Simulation summary

[HSE06@PBE] GaBP2 (space group P-4m2): theoretical energy gap = 1.06 eV
[LDA] rhombohedral Mg₂TiGeO₆ (space group No. 146): theoretical energy gap = 3.03 eV